1. Mo3Si4Ge2 [C2]: vdW-DF3-opt1 mixing enthalpy with respect to P6222 MoSi2 and P6222 MoGe2 23.16 meV per atom